Simulation summary

According to DFT (r2SCAN), GeSi₂ [I4₁/amd] (under biaxial strain of +2.4% in the (001) plane, other dimensions fixed) has an elastic strain energy of 14.84 meV/atom and an average in-plane normal stress (+ tensile, − compressive) of 4.588 GPa.
At the DFT (PBEsol) level, AsBi₂In₄P [I-4] (under biaxial strain of +1.5% in the (001) plane, other dimensions fixed) shows an elastic strain energy of 4.384 meV/atom and an average in-plane normal stress (+ tensile, − compressive) of 1.425 GPa.